crystal & space group & system & theory & remark & result \\
\hline
amorphous In-Zn-O with In:Zn = 1:1 & - & O atom (bonded to 2 In and 1 Zn; 3.47 Å from the defect) at an O vacancy holding one H (charge -1; as H on metal; the missing O was bonded to 2 In and 1 Zn; nearest metals In at 1.9 Å, Zn at 2.1 Å, In at 2.2 Å, In at 3.2 Å and Zn at 3.6 Å) & LAK on r²SCAN geometries & such values missed their lab check; a learned potential made the glass; the structure isn't a minimum in HSE06; it may ionize in a larger cell; metals trap two of the electrons, and in HSE06 such forms are almost never as stable as charge +1 & ¹⁷O NMR quadrupolar coupling parameter C_Q -4.21 MHz \\
Cl atom elimination from TaCl$_2$(NH$_2$) upon gas-phase electron capture to leave the TaCl(NH$_2$)⁻ anion & - & - & CCSD(T)//ωB97X-D3(BJ) & not checked against measurements; a ground state's spin is unsure & 0 K thermochemical limit for the reaction 3.86 eV \\
clean amorphous HfO$_2$ surface & - & etch step CF3I(g) → CF3 (on 1 Hf and 1 O) + I (on 1 Hf) (CF3I breaking its C-I bond), simulation cell with a 1.19 nm² cross-section parallel to the surface & r²SCAN+rVV10 & one patch of a glass that a learned potential made & I-C separation at the saddle point (bond broken in the reaction) 2.97 Å; lower bound on the magnitude of the transition-state imaginary frequency 220 cm^-1 \\
CoSi2 & Fm-3m & fluorite-type structure, in tension along [100], other stresses relaxed & PBEsol & not checked against measurements; in r2SCAN an instability sets in before the peak & engineering strain corresponding to the ideal tensile strength 55 % \\
Si3N4 on the polar faces of Al0.25Ga0.75N & - & N atom (bonded to 3 Si at 1.68 to 1.71 Å; 3.6 Å into the amorphous Si3N4 from the interface at the N face (000-1) of Al0.25Ga0.75N) in a stack & r²SCAN ΔSCF on HSE06 geometries & atoms' shifts narrowly missed their lab check; one small model of the interface; includes this model's interface dipole & N 1s binding energy shift relative to the average inside the Al$_{0.25}$Ga$_{0.75}$N layer -0.13 eV \\
the gas-phase silylation SiH2Cl2 + Si2Cl6 → SiHCl2SiCl3 + SiHCl3 & - & - & ωB97M-V//ωB97X-D3(BJ) & - & Eckart tunneling coefficient of the highest-lying transition state at 100 °C 1; Eckart tunneling coefficient of the highest-lying transition state at 200 °C 1; Eckart tunneling coefficient of the highest-lying transition state at 300 °C 1; Eckart tunneling coefficient of the highest-lying transition state at 400 °C 1 \\
bare Mo(110) & - & C atom (in CH3Al; bonded to 3 H and Al) of reacted AlHMe2 (split into CH3Al (on Mo), H (on Mo) and CH3 (on Mo)), coverage 0.89 per nm² & RPBE ΔSCF on r²SCAN+rVV10 geometries & its lab check passed, but had no case like this; other products may be lower; a charge-transfer final state, so the main line may lie higher & Fermi-referenced C 1s XPS binding energy calibrated to a single measured peak 283.40 eV \\
Ti-doped polar orthorhombic HfO$_2$ (Pca2₁) with Ti on 6.25% of cation sites & - & biaxially strained (-3%) (111) film, one Hf$_{30}$Ti$_2$O$_{64}$ special quasi-random supercell, monodomain state, direction 1 the long axis and direction 3 the polar axis, with P measured from fluorite & PBEsol & not checked against measurements & piezoelectric tensor element e33 -1.95 C m⁻²; piezoelectric tensor element e31 -1.20 C m⁻²; piezoelectric tensor element e32 -1.70 C m⁻²; piezoelectric tensor element e15 -0.16 C m⁻²; piezoelectric tensor element e24 0.84 C m⁻² \\
layered hexagonal (held flat) AlN with Sc on 41.7% of the cation sites & - & clamped to the wurtzite phase's (0001) plane at +2% biaxial strain, one quasi-random Al28Sc20N48 cell & HSE06 on r²SCAN+rVV10 geometries & not checked against measurements & top of the valence band relative to that in the wurtzite film after aligning at the anion sites 0.89 eV; CBM relative to the wurtzite film's CBM (anion-aligned) -0.43 eV \\
P42/nmc tetragonal ZrO$_2$, Mg on 3.12% of cation sites, compensating O vacancies on 1.56% of O sites & - & epitaxially strained to the (001) plane of the polar phase at -1% biaxial strain, in its own lowest-energy orientation, single Zr$_{31}$MgO$_{63}$ SQS & r2SCAN & the same calculation in r2SCAN+rVV10 missed its lab check & relative energy with respect to the ferroelectric Pca2_1 film 20.3 meV per formula unit \\
amorphous In-Zn-O with In:Zn = 1:5 & - & metal with a share of the trapped electrons at an O vacancy (charge 0) & LAK ΔSCF on r²SCAN geometries & not checked against measurements; a learned potential made the glass; some sites may ionize in a larger cell & Zn 2p chemical shift with respect to the average Zn 2p binding energy in the defect-free film, highest of 9 sites where that atom is zinc 0.73 eV; 1σ scatter in ΔE$_B$(Zn 2p) over 9 sites where the atom is Zn 0.40 eV \\
Si$_3$H$_8$* on tetragonal MoSi$_2$(110) (Mo/Si termination) & - & - & optB88-vdW//rev-vdW-DF2 & the same calculation in rev-vdW-DF2 missed its lab check; an adsorbate has partly split & E$_{ads}$ (negative if bound) -2.82 eV; formation energy referenced to gas-phase SiH$_4$ and H$_2$ -2.63 eV \\
the gas-phase reaction Hf(CH3O)3Cp + SiH(NH2)3 → HfH(CH3O)3 + Si(NH2)3(cyclo[CHCHCHCHCH]) & - & second reactant: a molecular model of a hydride on nitride; surface modeled: silicon nitride & ωB97M-V//ωB97X-D3(BJ) & not checked against measurements; the saddle lies below the separated products; another of the model's groups binds in the highest saddle, which may lie too low & H(TS) − H(separated reactants) at 298 K on the singlet (S = 0) surface 97.2 kJ mol⁻¹ \\
rutile SnO$_2$ & - & oxygen self-interstitial (O$_{\mathrm{i}}$), charge +1, spin 1/2, about C1 symmetry, nucleus: Sn with 6 O at 1.96 to 2.11 Å, 2.11 Å from the atom with the most spin & PBEsol on HSE06 geometries & the isotropic part lacks core polarization & a$_{iso}$(¹¹⁹Sn) 10.9 MHz; anisotropic ¹¹⁹Sn hyperfine coupling constant b (A∥ = a + 2b) -2.97 MHz \\
gaseous nOctSH⁺ & - & doublet, cation of: 1-octanethiol & ωB97X-D3(BJ) & - & total Hirshfeld charge of the CH$_3$ moiety 0.04 e; least positive Hirshfeld (stockholder) charge carried by any one CH$_2$ group -0.01 e; maximum Hirshfeld partial charge among the CH$_2$ groups 0.14 e; total Hirshfeld charge of the SH moiety 0.45 e; Hirshfeld N$_α$ − N$_β$ for the CH$_3$ group 0.00; lowest spin population on any one CH$_2$ group from Hirshfeld analysis 0.00 \\
β-Si$_3$N$_4$(0001) functionalized with NH$_2$ at 6.0/nm² and NH at 6.0/nm² & - & band of the symmetric C-H stretch of CH3 bonded to C (mixed with the antisymmetric C-H stretch of CH3 bonded to O; 2 modes per cell) at the reacting site after the step N-H* + Hf(MeCp)2Me(OMe) → N-Hf(MeCp)2(OMe)* + CH4, cell covering 1.5 square nanometres & rev-vdW-DF2 & the product may have lower forms & mean bond length ⟨r⟩ of the stretching bonds 1.103 Å \\
the reaction Rh(acac)3(g) + 5/2 SiH2Cl2(g) → RhSi(s) + 3 CH3CCH(g) + 3/2 SiCl2(g) + 3 CH2CO(g) + 2 HCl(g) + 3 H2O(g) & - & acac: acetylacetonate & optB88-vdW//rev-vdW-DF2 & this method missed its lab check, putting depositions too far uphill & ΔE$_{elec}$ of reaction 11.63 eV; reaction free energy at 200 °C with each gas at 1 bar 3.85 eV; reaction free energy at 300 °C with each gas at 1 bar 2.36 eV; reaction free energy at 400 °C with each gas at 1 bar 0.89 eV \\
bare Pt(111) & - & tricarbonyl(trimethylenemethane)ruthenium adsorbed on a full inhibitor layer of aniline (bound by aniline → aniline*; 1.8 per nm²), less one molecule per cell,, 1.67 nm² cell & r²SCAN+rVV10 & not checked against measurements & E$_{ads}$ of the molecule (negative = bound) -3.96 eV \\
reaction AsF$_2$Br⁺(g) → AsFBr⁺(g) + F(g) & - & - & ωB97M-V//ωB97X-D3(BJ) & not checked against measurements & dissociation energy D_0 2.29 eV \\
Si(111) with one H bonded to every outermost Si atom & - & etch step (*Si)SiH(OH)2 → *SiH + Si(OH)2(g) (Si(OH)2 leaving), simulation cell with a 1.15 nm² cross-section parallel to the surface & rev-vdW-DF2//r²SCAN+rVV10 & r2SCAN+rVV10 missed its lab check on desorption & ΔE$_{rxn}$ (to separated products) 1.50 eV; E$_{des}$(product) 0.19 eV \\
Si(NHSiH$_3$)$_3$-NH$_2$ + 2 HF reaction in water (Si–N cleavage, silicon nitride cluster model) & - & 3 additional explicit water molecules, 1 M preassociated etchant, associative pathway & B3LYP-D4/C-PCM & this method missed its lab check; ωB97M-V's Si-N barriers are far below those from measured etch rates & ΔG at 25 °C from the lower to the upper of the two points defining the ωB97M-V barrier 47.6 kJ mol⁻¹ \\
amorphous InGaZnO$_4$ with a low mass density of 4.75 g cm⁻³ & - & Zn atom (neighbours O at 1.89, 1.91 and 1.93 Å; nearest metal In at 3.22 Å; 3.29 Å from the defect) at interstitial H (charge +1; as a hydroxyl; nearest metals Zn at 2.4 Å, Ga at 2.5 Å, Zn at 2.7 Å, Zn at 3.3 Å and Zn at 3.3 Å) & HSE06 on r²SCAN geometries & such values missed their lab check; a learned potential made the glass; includes a lasting rearrangement of the glass & ⁶⁷Zn quadrupolar coupling constant C_Q 50.5 MHz; asymmetry parameter of the nuclear quadrupole interaction 0.20 \\
gas-phase reaction Li(dmap) → Li + dmap & - & dmap: 1-dimethylamino-2-propoxo & ωB97M-V//PBE0-D3(BJ) & not checked against measurements & bond dissociation enthalpy at 298 K 418.8 kJ mol⁻¹; reaction Gibbs free energy at 298 K and 1 bar 378 kJ mol⁻¹; reaction Gibbs free energy at 500 K and 1 bar 351 kJ mol⁻¹; reaction Gibbs free energy at 700 K and 1 bar 323 kJ mol⁻¹ \\
cubic diamond (C) & - & substitutional magnesium impurity (MgC), charge 0, spin 1, about C3v symmetry, nucleus: C with 4 C at 1.48 to 1.56 Å, 1.48 Å from the atom with the most spin, mean of 3 alike & HSE06 & - & isotropic ¹³C hyperfine coupling constant -8.15 MHz; ¹³C anisotropic hyperfine parameter b (A∥ = a + 2b) 0.93 MHz; spin density integrated over the atom's Voronoi cell 0.000 electrons; site-projected net spin of s character (PAW sphere) -0.002 electrons; l = 1 component of the spin population in the atom's PAW sphere -0.005 electrons \\
reaction NbF$_5$(NH$_3$)(g) + e⁻ → NbF$_4$(NH$_3$)(g) + F⁻(g) & - & - & B2GP-PLYP-D3(BJ)//ωB97X-D3(BJ) & not checked against measurements & 0 K thermochemical limit for the reaction 2.11 eV \\
α-quartz SiO$_2$ & No. 154 & rhenium-on-silicon substitution (ReSi), spin state with total moment 1 μB for defect charge +2 and 2 μB for defect charge +1 & HISS & - & ΔQ in the one-dimensional configuration coordinate diagram (+2/+1) 2.41 amu^½ Å; peak atomic displacement for the +2/+1 charge-state pair 0.28 Å \\
surface decomposition of BBB* to B2* + B* on the Si termination of TiSi$_2$(111) in the C54 phase & - & - & harmonic transition-state theory on r²SCAN+rVV10//rev-vdW-DF2 & the same calculation in rev-vdW-DF2 missed its lab check on barriers; the surface itself rearranges; only an estimate, as no saddle converged & 200 °C forward rate constant, log10(k/s⁻¹) 6.7; 300 °C forward rate constant, log10(k/s⁻¹) 7.8; 400 °C forward rate constant, log10(k/s⁻¹) 8.5; log10 of the backward rate constant in site⁻¹ s⁻¹ at 300 °C and unit coverages 5.8 \\
threefold-coordinated As with a dangling bond, bonded to one As, one Ga and one In, near the interface of Al$_2$O$_3$ on the As-terminated In$_{0.5}$Ga$_{0.5}$As(001) surface & - & 1.3 Å into the In0.5Ga0.5As from interface 1, the upper As-terminated (001) face of In0.5Ga0.5As against Al2O3, total charge +1, reaction: As-H → bare As + H in a nearby bond & r2SCAN & one path at one site in one model; the bonds that change differ from those named; a higher saddle may be missing; only H's modes are counted, with one too many at the saddle; not checked against measurements & zero-point energy contribution to the forward reaction barrier for hydrogen (¹H) -0.030 eV; ΔZPE of the forward barrier for D -0.021 eV; zero-point energy correction to the reverse barrier for hydrogen -0.031 eV; ZPE correction to the reverse activation energy (D) -0.022 eV; change in reaction energy due to zero-point energy, for hydrogen 0.001 eV; ZPE correction to the reaction energy (D) 0.001 eV \\
bond scission of adsorbed C$_2$H$_6$ that gives C$_2$H$_5$* and H* on ruthenium (10$\bar{1}$1) & - & - & harmonic transition-state theory on RPBE//rev-vdW-DF2 & - & log10 of the backward rate constant in site⁻¹ s⁻¹ at 300 °C and unit coverages 5.6; log10 of the reactive sticking coefficient at 300 °C -10.0 \\
B2 BePd & - & - & r²SCAN + SOC & not checked against measurements; the lattice has imaginary phonons at 295 K in one or more functionals & product of bulk resistivity and electron mean free path, ρ₀λ, for constant mean free path 8.03 ×10⁻¹⁶ Ω m² \\
amorphous In-Ga-Zn oxide (In:Ga:Zn = 5:1:3) & - & 12 O atoms (those within 4 Å of the defect) at an O vacancy (charge +2; the missing O was bonded to 2 In, 1 Ga and 1 Zn; nearest metals In at 2.3 Å, In at 2.3 Å, Zn at 2.5 Å, Ga at 2.9 Å and In at 3.3 Å) & r2SCAN & not checked against measurements; a learned potential made the glass; the structure isn't a minimum in HSE06; includes a lasting rearrangement of the glass; without the cell's charged background, about 0.2 eV higher per unit of positive charge & average initial-state O 1s core-level binding energy shift relative to the same atoms in the defect-free structure 0.09 eV \\
gaseous Be(OH)⁺ & - & singlet, cation of: hydroxoberyllium & ωB97X-D3(BJ) & - & harmonic normal-mode frequency no. 1 of 4 counted from the lowest 354 cm^-1; harmonic normal-mode frequency no. 2 of 4 counted from the lowest 363 cm^-1; harmonic normal-mode frequency no. 3 of 4 counted from the lowest 1548 cm^-1; harmonic normal-mode frequency no. 4 of 4 counted from the lowest 3994 cm^-1 \\